Computed values

Within r²SCAN, the TiSrN2 (100) surface (P4/nmm, #129) (9.6 Å thick) is found to have a VBM depth below vacuum of 3.51 eV. Within LDA, the In2CuPSe2 (100) surface (I-4m2, #119) (4.1 Å thick) is found to have a VBM depth below vacuum of 4.98 eV. Within r²SCAN, the NaFr2AsBr6 (110) surface (Fm-3m, #225) (7.8 Å thick) is found to have a VBM depth below vacuum of 6.30 eV. An ultrathin sheet of SbS2 (C2/m, #12) (4L) was studied in rVV10, where its VBM depth below vacuum equals 4.94 eV. Within r2SCAN+rVV10, an ultrathin sheet of Sb2S3 (P2_1/m, #11) (2L) is found to have a VBM depth below vacuum of 5.25 eV. Within LDA, the HgGeSb2 (110) surface (I-42d, #122) (11.2 Å thick) is found to have a VBM depth below vacuum of 4.59 eV. Within r2SCAN+rVV10+SOC, an ultrathin sheet of PtZrSe4 (C2/m, #12) (thickness 1 layer) is found to have a VBM depth below vacuum of 5.47 eV. An ultrathin sheet of HfTeSe4 (C2/m, #12) (3L) was studied in r²SCAN, where its VBM depth below vacuum equals 5.60 eV. Within r2SCAN+D3(BJ)-ATM, the Sr2P2O7 (110) surface (C2/m, #12) (5.7 Å thick) is found to have a VBM depth below vacuum of 5.51 eV. Within HISS, the (100) surface of LiCaAs (P4/nmm) (10.5 Å film) (remark: doubtful: the cell, or its vacuum, may be too small for this result) is found to have a VBM depth below vacuum of 3.31 eV. Within r²SCAN, the Al4AsSb3 (11-20) surface (P3m1, #156) (4.3 Å thick) is found to have a VBM depth below vacuum of 5.61 eV. The (11-20) surface of MgBeZnTe3 (P3m1) (8.5 Å film) was studied in r2SCAN+D3(BJ), where its VBM depth below vacuum equals 5.72 eV. the MoBaF6 (11-20) surface (R-3m, #166) (7.5 Å thick) was studied in PBEsol, where its VBM depth below vacuum equals 5.03 eV. An ultrathin sheet of HfLi2Cl6 (R-3, #148) (2L) was studied in rVV10, where its VBM depth below vacuum equals 8.21 eV. Within GAM, a sheet of LiInI4O12 (P-1) (1 layer) is found to have a VBM depth below vacuum of 6.86 eV. The (100) surface of YAgSe2 (P-421m) (16.6 Å film) was studied in r²SCAN, where its VBM depth below vacuum equals 6.05 eV.